DFT results

Compound & Method & Remark & Grain boundary energy per unit area [J/m2] \\
\hline
asymmetric 46.4° grain boundary (12 -11 5)/(16 -3 -5) (Σ29) in fcc Rh & DFT-r2SCAN & not checked against measurements & 1.57 \\
(32-51) twin interface in Ru (hcp) & RPBE & the same calculation in r2SCAN missed its lab check & 1.840 \\